Simulation summary

Within DFT (PBEsol), tetragonal Mg2Zn4GeO8 [I4/mmm] is found to have an orientationally averaged effective hole mass (harmonic average) of 0.828 m0, a VRH shear modulus G of 76.27 GPa, a Young's modulus E in the Hill approximation of 197.2 GPa, a Γ-point frequency of the computational cell's topmost phonon branch of 587.1 cm^-1, a Mg6GeO8–Zn6GeO8 mixing energy (Fm-3m endmembers as reference) of -5.442 meV atom⁻¹ and an isotropic Poisson ratio (VRH) of 0.293.